hybrid DFT (HSE06) predicts that a vacant Ga site holding 3 added H near the interface between amorphous SiO2 and the amorphous InGaZnO4 beneath it (2.6 Å deep in a-InGaZnO4, measured from interface 1) (remark: one site in one model; includes a wider rearrangement of the stack; this method missed its lab check) has a transition level above valence band of amorphous InGaZnO4 (+2/0) of 1.02 eV.